An In atom (bonded to 6 O; to 5 O without the defect; 3.75 Å from the defect) at interstitial H (charge -1; as H on metal; nearest metals In at 1.8 Å, Ga at 1.9 Å, Ga at 3.2 Å, In at 3.3 Å and Ga at 3.7 Å) in amorphous InGaO_x (In/Ga = 1/2) was studied in DFT (r2SCAN) (remark: such values missed their lab check, which had only other elements; a learned potential made the glass; usually not the lowest form at this charge), where its ¹¹⁵In nuclear quadrupole coupling constant (C_Q) equals 330 MHz and its quadrupolar asymmetry equals 0.89.

An O atom (bonded to 2 In, 1 Ga and 1 Zn; 3.86 Å from the defect) at interstitial H (charge -1; as a hydroxyl; nearest metals In at 2.6 Å, In at 2.7 Å, Zn at 2.8 Å, Ga at 2.8 Å and Zn at 3.2 Å) in amorphous In-Ga-Zn oxide (In:Ga:Zn = 2:1:1) was studied in DFT (r2SCAN) (remark: such values missed their lab check; a learned potential made the glass; it may ionize in a larger cell; metals trap two of the electrons, and in HSE06 such forms are almost never as stable as charge +1; the sign means little, as η is near 1), where its ¹⁷O quadrupole coupling constant (C_Q) equals -2.29 MHz and its quadrupolar asymmetry equals 0.91.

oxygen vacancy (V_O) in amorphous gallium zinc oxide with Ga:Zn = 1:2 was studied in HISS (remark: a learned potential made the glass; not checked against measurements; in r2SCAN it would probably ionise first at most sites; a larger cell would probably lower r2SCAN's barrier at some sites), where its standard deviation across sites of the minimum activation energy for a single vacancy jump, in the 0 charge state equals 0.70 eV.

Experiment gives Si (Fd-3m) a defect level below the conduction band of 0.62 eV (for Nb, donor, Nb implanted, junction space-charge techniques) and a defect level below the conduction band of 0.28 eV (for Nb, acceptor, Nb implanted, junction space-charge techniques). Nb on Si's site in diamond cubic Si (space group Fd-3m) was studied in r2SCAN with HSE06 band edges (remark: less sure for a partly filled d or f shell), where its (0/+1) donor level above the valence band equals 0.42 eV, its (0/+1) donor level below the conduction band equals 0.72 eV, its (-1/0) acceptor level above the valence band equals 0.71 eV and its (-1/0) acceptor level below the conduction band equals 0.43 eV.

Within DFT (r2SCAN), InGaZnO4 (R3m) with Ta on 25% of the Zn sites (3.1×10²¹ cm⁻³) (crystal with Ga and Zn in separate layers, periodic array of neutral dopants, at the undoped r2SCAN lattice, site symmetry m, no spin-orbit coupling) (remark: the same calculation in HSE06 missed its lab check; another form is close in energy, and other methods may prefer it) is found to have a c-axis optical effective mass of the undoped host at the same electron density in the rigid-band approximation of 1.07 m_0 and an in-plane (⊥ c) electron optical mass for the rigid-band host at equal carrier concentration of 0.707 m_0.

H2F3⁻ attack on Si(SiH3)3-H (a cluster representing silicon) with Si–H cleavage in water (3 additional explicit H₂O, etchant at 1 mol L⁻¹, associative reaction path) was studied in ωB97M-V/C-PCM//B3LYP-D4 (remark: this method missed its lab check), where its G(reactant complex) − G(separated reactants) at 25 °C equals 37.2 kJ mol⁻¹, its Gibbs energy change at 25 °C on going from the separated reactants to transition state 1 (Si-F formation accompanied by 3 H transfers) equals 91.9 kJ mol⁻¹, its Gibbs free energy change for forming the intermediate adduct from the separated reactants at 25 °C equals 74.0 kJ mol⁻¹, its free energy of the Si–H cleavage/H-transfer transition state TS2 at 25 °C relative to the reactants at infinite separation equals 96.8 kJ mol⁻¹ and its ΔG of the product complex vs. separated reactants (25 °C) equals -20.3 kJ mol⁻¹.

Within LAK ΔSCF on r2SCAN geometries, a Zn atom (neighbours O at 1.94, 2.04, 2.07, 2.11 and 2.24 Å; nearest metal Zn at 2.78 Å) in amorphous In-Ga-Zn oxide (In:Ga:Zn = 2:1:2) (defect-free, quenched sample 3) (remark: not checked against measurements; a learned potential made the glass) is found to have a Zn 2p core-level binding energy shift relative to the Zn average in the defect-free film of -0.09 eV.

gaseous PtCp(OH) (name: (cyclopentadienyl)(hydroxo)platinum) was studied in binary-encounter-Bethe (BEB) theory on Hartree-Fock orbitals with an ωB97M-V threshold (remark: not checked against measurements; Hartree-Fock's electronic state may differ from DFT's), where its total EI cross section (70 eV) equals 17.9 Å², its total EI cross section (100 eV) equals 17.7 Å², its total EI cross section (200 eV) equals 14.5 Å², its total EI cross section (500 eV) equals 8.68 Å² and its total EI cross section (1000 eV) equals 5.32 Å².